Pt2Cu (space group P63/mmc) | HSE06 | density of states within about 0.2 eV of the Fermi level: 0.614 states/eV per atom
Sc2HfInC (space group P4/mmm), +1.5% uniaxial strain along [110] | HISS+SOC | density of states within about 0.2 eV of the Fermi level: 0.321 states/eV per atom | energy relative to the unstrained cell: 2.938 meV/atom | uniaxial stress, positive in tension: 3.378 GPa
B19 MoPt, -2.4% equibiaxial strain in (010), other strain components zero | LDA | density of states within about 0.2 eV of the Fermi level: 0.747 states/eV per atom | mean Fermi velocity: 3.631 10⁵ m/s
SrPt2Hg3 intermetallic (space group No. 191), sheared by +1.12% between the [0001] and [11-20] axes | MS-B86bl | density of states within about 0.2 eV of the Fermi level: 0.392 states/eV per atom | energy relative to the unstrained cell: 0.339 meV/atom | shear stress: 0.426 GPa
WAl5 intermetallic (space group No. 155), ε_[1-100] = +2.4%, uniaxial | PBEsol | density of states within about 0.2 eV of the Fermi level: 0.257 states/eV per atom | energy relative to the unstrained cell: 4.805 meV/atom | uniaxial stress, positive in tension: 4.092 GPa
ruthenium germanide RuGe2 (space group No. 12), ε_[100] = -0.5%, uniaxial | LDA | density of states within about 0.2 eV of the Fermi level: 0.256 states/eV per atom | energy relative to the unstrained cell: 0.481 meV/atom | uniaxial stress, positive in tension: -1.540 GPa
BaFeRhP2 (space group I-4m2), +1% uniaxial strain along [001] | r²SCAN+rVV10 | density of states within about 0.2 eV of the Fermi level: 0.372 states/eV per atom | energy relative to the unstrained cell: 0.660 meV/atom | uniaxial stress, positive in tension: 1.095 GPa
Ag7Cu intermetallic (space group No. 225), using the Pt7Cu cell parameters | LDA (VWN) | density of states within about 0.2 eV of the Fermi level: 0.273 states/eV per atom
niobium titanium germanide NbTiGe (space group No. 139), using the HfTiGe cell parameters | MS-PBEl | density of states within about 0.2 eV of the Fermi level: 0.675 states/eV per atom
calcium indium germanide CaInGe (space group No. 194) | LDA | density of states within about 0.2 eV of the Fermi level: 0.413 states/eV per atom
chromium iron zinc nitride CrFe2ZnN (space group No. 123) | SCAN | density of states within about 0.2 eV of the Fermi level: 0.691 states/eV per atom | spin polarisation near the Fermi level: -51.25 % | largest spin moment on one atom: 2.334 μB
NbRu2Al (space group Fm-3m), +1.5% uniaxial strain along [111] | r²SCAN | density of states within about 0.2 eV of the Fermi level: 0.044 states/eV per atom | energy relative to the unstrained cell: 3.259 meV/atom | uniaxial stress, positive in tension: 4.702 GPa
GeIr3Pd3Si2 (space group No. 174) | LDA | density of states within about 0.2 eV of the Fermi level: 0.669 states/eV per atom
Co2Sn3Pb intermetallic (space group No. 42) | rev-vdW-DF2 | density of states within about 0.2 eV of the Fermi level: 0.573 states/eV per atom
TiCo2ZnGe2 (space group P-3m1), on the lattice of ScCo2ZnGe2 | HSE06 | density of states within about 0.2 eV of the Fermi level: 0.396 states/eV per atom
MoPt2 intermetallic (space group No. 71), ε_[100] = -0.5%, uniaxial | HSE06 | density of states within about 0.2 eV of the Fermi level: 0.482 states/eV per atom | mean Fermi velocity: 6.558 10⁵ m/s | energy relative to the unstrained cell: 0.491 meV/atom | uniaxial stress, positive in tension: -2.062 GPa
TaRhCo intermetallic (space group No. 194), biaxially strained by +1.5% in the (0001) plane | PBEsol | density of states within about 0.2 eV of the Fermi level: 0.959 states/eV per atom | energy relative to the unstrained cell: 10.69 meV/atom | mean in-plane stress, positive in tension: 8.181 GPa
Ni5PdCu2 (space group I4/mmm) | PBEsol+SOC | density of states within about 0.2 eV of the Fermi level: 1.151 states/eV per atom | largest spin moment on one atom: 0.572 μB | largest orbital moment on one atom, in size: 0.060 μB
zirconium tungsten silicide ZrWSi (space group No. 69) | r²SCAN | density of states within about 0.2 eV of the Fermi level: 0.629 states/eV per atom | Drude plasma energy (mean over directions): 3.609 eV | resistivity times mean free path, ρλ (mean over directions): 15.35 10⁻¹⁶ Ω m²
Ti2Rh intermetallic (space group No. 139), biaxially strained by +0.5% in the (100) plane | SCAN+rVV10 | density of states within about 0.2 eV of the Fermi level: 0.423 states/eV per atom | mean Fermi velocity: 4.320 10⁵ m/s | energy relative to the unstrained cell: 0.965 meV/atom | mean in-plane stress, positive in tension: 1.753 GPa
TaPt intermetallic (space group No. 63), +3% equibiaxial strain in (010), other strain components zero | r²SCAN+SOC | density of states within about 0.2 eV of the Fermi level: 0.750 states/eV per atom | mean Fermi velocity: 3.107 10⁵ m/s | energy relative to the unstrained cell: 46.80 meV/atom | mean in-plane stress, positive in tension: 14.08 GPa
YIr2Zn intermetallic (space group No. 160) | optB86b-vdW | density of states within about 0.2 eV of the Fermi level: 0.670 states/eV per atom | mean Fermi velocity: 3.179 10⁵ m/s
BGaNSb (space group No. 26) | LDA | density of states within about 0.2 eV of the Fermi level: 0.240 states/eV per atom
ZrHfZn4 (space group F-43m), on the lattice of ZrTiZn4 | HSE06 | density of states within about 0.2 eV of the Fermi level: 1.026 states/eV per atom